Task: estimate the DD-r²SCAN result for a Bi-for-Si substitution in α-quartz SiO2 in P3_221 (lowest-energy structure taken separately for each charge) (remark: the supercell may bias an open shell's anisotropy; not checked against measurements).
Answer: dE_f/dε for biaxial strain in the (001) plane, tension positive, q = 0 -68 meV/%, dE_f/dε for uniaxial stress ∥ [100] (ε > 0 in tension, q = 0, min. over orientations) -51 meV/% and rate of change of the formation energy with uniaxial-stress tensile strain along [100], q = 0, highest value over orientations 11 meV/%

Q: What does r2SCAN give for Mg on Hf's site next to N on O's site in HfO2 in Pca21 (in its lowest form at each charge) (remark: the supercell may bias an open shell's anisotropy; not checked against measurements)?
A: The linear strain dependence of the formation energy under in-plane biaxial tension on (001), defect charge +2, Fermi level pinned at the valence band edge is -46 meV/% and the slope of defect formation energy vs. tensile strain, uniaxial stress along [100], charge +2, Fermi level at the valence band edge is -9 meV/%.

Task: estimate the DD-r²SCAN result for a F-for-O substitution neighboring the Ge vacancy in rutile GeO2 in P4_2/mnm (lowest-energy structure taken separately for each charge) (remark: the supercell may bias an open shell's anisotropy; not checked against measurements).
Answer: linear strain dependence of the formation energy under in-plane biaxial tension on (001), defect charge -2, Fermi level pinned at the valence band edge -219 meV/%, strain derivative of the defect formation energy for uniaxial stress along [100] (tensile strain positive), charge state -2, EF at the VBM, minimum over defect orientations -70 meV/% and max. dE_f/dε over orientations (uniaxial stress ∥ [100], tensile ε > 0, q = -2, EF = E_VBM) -45 meV/%

Q: What does DD-r²SCAN give for a Cl-for-O substitution in m-ZrO2 (lowest-energy structure taken separately for each charge) (remark: the supercell may bias an open shell's anisotropy; not checked against measurements)?
A: The dE_f/dε for biaxial strain in the (001) plane, tension positive, q = 0 is -234 meV/% and the dE_f/dε (uniaxial stress ∥ [100], tensile ε > 0, q = 0) is -14 meV/%.

Q: What does DD-r²SCAN give for C on O's site next to Si on Hf's site in HfZrO4 in Pc (an ordered alloy, in its lowest form at each charge) (remark: the supercell may bias an open shell's anisotropy; not checked against measurements)?
A: The linear strain dependence of the formation energy under in-plane biaxial tension on (001), defect charge +1, Fermi level pinned at the valence band edge is -7 meV/% and the slope of defect formation energy vs. tensile strain, uniaxial stress along [100], charge +1, Fermi level at the valence band edge is -16 meV/%.

Q: What does HSE06 give for a Mn-for-Si substitution in beta-Si3N4 (lowest-energy structure taken separately for each charge) (remark: the supercell may bias an open shell's anisotropy; not checked against measurements)?
A: The linear strain dependence of the formation energy under in-plane biaxial tension on (001), defect charge -1, Fermi level pinned at the valence band edge is -153 meV/%, the strain derivative of the defect formation energy for uniaxial stress along [100] (tensile strain positive), charge state -1, EF at the VBM, minimum over defect orientations is -79 meV/% and the max. dE_f/dε over orientations (uniaxial stress ∥ [100], tensile ε > 0, q = -1, EF = E_VBM) is 8 meV/%.

Task: estimate the HSE06 result for a Cr-for-Ga substitution in indium gallium zinc oxide (InGaZnO4) in P2/m (no cation disorder, lowest-energy defect geometry at each charge) (remark: the supercell may bias an open shell's anisotropy; not checked against measurements).
Answer: dE_f/dε for biaxial strain in the (001) plane, tension positive, q = 0 -40 meV/% and dE_f/dε (uniaxial stress ∥ [100], tensile ε > 0, q = 0) 18 meV/%

Task: estimate the DD-r²SCAN result for a N-for-O substitution neighboring the Y vacancy in cubic Y2O3 (lowest-energy structure taken separately for each charge) (remark: the supercell may bias an open shell's anisotropy; not checked against measurements).
Answer: min. slope of formation energy vs. (001) biaxial tensile strain across orientational variants of the defect, q = +1, EF = VBM -33 meV/%, largest (most positive) strain derivative of the formation energy among defect orientations, (001) biaxial tension, charge state +1, Fermi level at the valence band maximum 70 meV/%, strain derivative of the defect formation energy for uniaxial stress along [110] (tensile strain positive), charge state +1, EF at the VBM, minimum over defect orientations -20 meV/% and max. dE_f/dε over orientations (uniaxial stress ∥ [110], tensile ε > 0, q = +1, EF = E_VBM) 77 meV/%

Task: estimate the r2SCAN result for O on F's site next to interstitial H in CaF2 in Fm-3m (in its lowest form at each charge) (remark: the supercell may bias an open shell's anisotropy; not checked against measurements).
Answer: min. slope of formation energy vs. (001) biaxial tensile strain across orientational variants of the defect, q = +1, EF = VBM -97 meV/%, largest (most positive) strain derivative of the formation energy among defect orientations, (001) biaxial tension, charge state +1, Fermi level at the valence band maximum -11 meV/%, strain derivative of the defect formation energy for uniaxial stress along [110] (tensile strain positive), charge state +1, EF at the VBM, minimum over defect orientations -53 meV/% and max. dE_f/dε over orientations (uniaxial stress ∥ [110], tensile ε > 0, q = +1, EF = E_VBM) 18 meV/%

Q: What does HSEsol give for a Mg-for-Ga substitution in β-Ga2O3 (lowest-energy structure taken separately for each charge) (remark: the supercell may bias an open shell's anisotropy; not checked against measurements)?
A: The linear strain dependence of the formation energy under in-plane biaxial tension on (001), defect charge +1, Fermi level pinned at the valence band edge is -151 meV/% and the slope of defect formation energy vs. tensile strain, uniaxial stress along [100], charge +1, Fermi level at the valence band edge is -60 meV/%.

Q: What does HSEsol give for a Cl-for-O substitution neighboring H in an interstitial position in cuprite Cu2O (lowest-energy structure taken separately for each charge) (remark: the supercell may bias an open shell's anisotropy; not checked against measurements)?
A: The min. slope of formation energy vs. (001) biaxial tensile strain across orientational variants of the defect, q = +1, EF = VBM is -31 meV/%, the largest (most positive) strain derivative of the formation energy among defect orientations, (001) biaxial tension, charge state +1, Fermi level at the valence band maximum is 7 meV/%, the strain derivative of the defect formation energy for uniaxial stress along [110] (tensile strain positive), charge state +1, EF at the VBM, minimum over defect orientations is -36 meV/% and the max. dE_f/dε over orientations (uniaxial stress ∥ [110], tensile ε > 0, q = +1, EF = E_VBM) is 19 meV/%.

Q: What does r2SCAN give for a Si-for-La substitution neighboring the O vacancy in hexagonal La2O3 (lowest-energy structure taken separately for each charge) (remark: the supercell may bias an open shell's anisotropy; not checked against measurements)?
A: The linear strain dependence of the formation energy under in-plane biaxial tension on (001), defect charge +2, Fermi level pinned at the valence band edge is 276 meV/%, the strain derivative of the defect formation energy for uniaxial stress along [100] (tensile strain positive), charge state +2, EF at the VBM, minimum over defect orientations is 4 meV/% and the max. dE_f/dε over orientations (uniaxial stress ∥ [100], tensile ε > 0, q = +2, EF = E_VBM) is 77 meV/%.

Task: estimate the DD-r²SCAN result for N on O's site next to a vacancy of Al in alpha-Al2O3 in R-3c (in its lowest form at each charge) (remark: the supercell may bias an open shell's anisotropy; not checked against measurements).
Answer: linear strain dependence of the formation energy under in-plane biaxial tension on (001), defect charge -3, Fermi level pinned at the valence band edge -431 meV/%, strain derivative of the defect formation energy for uniaxial stress along [100] (tensile strain positive), charge state -3, EF at the VBM, minimum over defect orientations -159 meV/% and max. dE_f/dε over orientations (uniaxial stress ∥ [100], tensile ε > 0, q = -3, EF = E_VBM) -142 meV/%

Q: What does DD-r²SCAN give for a Li-for-Mg substitution in B1 MgO (lowest-energy structure taken separately for each charge) (remark: the supercell may bias an open shell's anisotropy; not checked against measurements)?
A: The linear strain dependence of the formation energy under in-plane biaxial tension on (001), defect charge +1, Fermi level pinned at the valence band edge is -43 meV/%, the strain derivative of the defect formation energy for uniaxial stress along [110] (tensile strain positive), charge state +1, EF at the VBM, minimum over defect orientations is -20 meV/% and the max. dE_f/dε over orientations (uniaxial stress ∥ [110], tensile ε > 0, q = +1, EF = E_VBM) is -20 meV/%.

Q: What does r2SCAN give for a Co-for-Si substitution in sinoite (Si2N2O) (lowest-energy structure taken separately for each charge) (remark: the supercell may bias an open shell's anisotropy; not checked against measurements)?
A: The linear strain dependence of the formation energy under in-plane biaxial tension on (001), defect charge -1, Fermi level pinned at the valence band edge is -159 meV/% and the slope of defect formation energy vs. tensile strain, uniaxial stress along [100], charge -1, Fermi level at the valence band edge is -92 meV/%.

Q: What does HSE06 give for a native O interstitial in rutile SnO2 (lowest-energy structure taken separately for each charge) (remark: the supercell may bias an open shell's anisotropy; not checked against measurements)?
A: The linear strain dependence of the formation energy under in-plane biaxial tension on (001), defect charge +1, Fermi level pinned at the valence band edge is -126 meV/%, the strain derivative of the defect formation energy for uniaxial stress along [100] (tensile strain positive), charge state +1, EF at the VBM, minimum over defect orientations is -28 meV/% and the max. dE_f/dε over orientations (uniaxial stress ∥ [100], tensile ε > 0, q = +1, EF = E_VBM) is -24 meV/%.

Q: What does HSE06 give for a Ru-for-In substitution in cubic In2O3 (lowest-energy structure taken separately for each charge) (remark: the supercell may bias an open shell's anisotropy; not checked against measurements)?
A: The min. slope of formation energy vs. (001) biaxial tensile strain across orientational variants of the defect, q = +1, EF = VBM is 49 meV/%, the largest (most positive) strain derivative of the formation energy among defect orientations, (001) biaxial tension, charge state +1, Fermi level at the valence band maximum is 79 meV/%, the strain derivative of the defect formation energy for uniaxial stress along [110] (tensile strain positive), charge state +1, EF at the VBM, minimum over defect orientations is 15 meV/% and the max. dE_f/dε over orientations (uniaxial stress ∥ [110], tensile ε > 0, q = +1, EF = E_VBM) is 37 meV/%.

Task: estimate the r2SCAN result for a F-for-O substitution neighboring the O vacancy in cubic Sc2O3 (lowest-energy structure taken separately for each charge) (remark: the supercell may bias an open shell's anisotropy; not checked against measurements).
Answer: minimum dE_f/dε over defect orientations for biaxial tensile strain in the (001) plane, charge state 0 -58 meV/%, (dE_f/dε_∥)_max over orientations, (001) biaxial strain, tension positive, q = 0 3 meV/%, dE_f/dε for uniaxial stress ∥ [110] (ε > 0 in tension, q = 0, min. over orientations) -32 meV/% and rate of change of the formation energy with uniaxial-stress tensile strain along [110], q = 0, highest value over orientations 14 meV/%